| formula | case | theory | remark | result |
|---|---|---|---|---|
| glassy SiO₂ | one Ar atom, at one cell's bottleneck, in a ring of 7 Si and 7 O atoms, centred 2.2 Å from the nearest atom of the undisturbed glass, closest contact Ar to O 2.57 Å, at the transition state | r2SCAN+rVV10 | a learned potential made the glass | net charge on the Ar atom by Bader partitioning -0.01 e; displacement of the most displaced atom of the amorphous host 0.39 angstrom; deformation energy of the glass 0.46 eV |
| amorphous oxide with a metal composition of In:Ga:Zn = 1:2:1 | O atom (bonded to 1 In, 1 Ga and 2 Zn; 2.79 Å from the defect) at an O vacancy (charge 0; the missing O was bonded to 3 Ga; nearest metals Ga at 1.6 Å, Ga at 1.8 Å, Ga at 2.4 Å, Zn at 2.7 Å and Ga at 3.5 Å) | r2SCAN | such values missed their lab check; a learned potential made the glass | ¹⁷O QCC (C_Q) -3.59 MHz; asymmetry parameter η of the electric field gradient tensor 0.45 |